First-principles data

Crystal; Case; Theory; Remark; Result
gallium zinc oxide (amorphous, 1 Ga per 5 Zn); "Zn atom (neighbours O at 1.89, 1.90 and 1.91 Å; nearest metal Ga at 2.88 Å; 2.32 Å from the defect) at an O vacancy (charge +2; the missing O was bonded to 1 Ga and 3 Zn; nearest metals Zn at 2.3 Å, Zn at 2.4 Å, Zn at 2.5 Å, Ga at 3.1 Å and Zn at 3.4 Å)"; LAK on r²SCAN geometries; "such values missed their lab check; a learned potential made the glass; includes a lasting rearrangement of the glass"; "quadrupole coupling C_Q of ⁶⁷Zn 56.1 MHz; field-gradient asymmetry η 0.17"
gallium zinc oxide (amorphous, 1 Ga per 2 Zn); Zn atom (bonded to 4 O at 1.93 to 2.07 Å), pristine structure from quench run 6; LAK on r²SCAN geometries; "such values missed their lab check; a learned potential made the glass"; quadrupole coupling C_Q of ⁶⁷Zn 21.4 MHz